Computed values

Q: What does r2SCAN+U give for Cu3Ni(OH)6Br2 in No. 166?
A: The formation energy is -0.97 eV/atom.

Q: What does r²SCAN give for Sc4RhAg2In in No. 166?
A: The colour CIELAB (L*) is 71, the colour CIELAB (a*) is 3, the colour CIELAB (b*) is 2 and the colour CIELAB (C*) is 4.

Task: estimate the r2SCAN+rVV10 result for La5AsTe4 in I4/mmm.
Answer: states at the Fermi level 0.57 per eV per atom

Q: What does r2SCAN+U give for Ti7W6O30 in No. 1?
A: The shear modulus is 63.6 GPa, the Young's modulus is 155 GPa, the Poisson ratio is 0.22, the density is 6.03 g/cm³, the hydrostatic bulk modulus is 91.7 GPa and the universal anisotropy index is 0.18.